## Cl on O's site in amorphous In-Zn oxide (In:Zn = 1:3), charge +1, as a chloride ion, with Cl bonded to In at 2.42 Å, Zn at 2.62 Å
r2SCAN results
remark: a learned potential made the glass
harmonic wavenumber of the highest localised defect vibration (host immobilised): 284 1/cm
QTAIM charge of that Cl atom: -0.63 e